Q: What does PBEsol on HSE06 geometries give for Co on Al's site in wurtzite AlN (P63mc) (charge -1, spin 3/2, about C3v symmetry, nucleus: Al with 4 N at 1.84 to 1.91 Å, 3.06 Å from the atom with the most spin, mean of 3 alike)?
A: The quadrupole coupling eQVzz/h of ²⁷Al is -4.51 MHz and the net spin on the atom (in its Voronoi cell) is 0.006 electrons.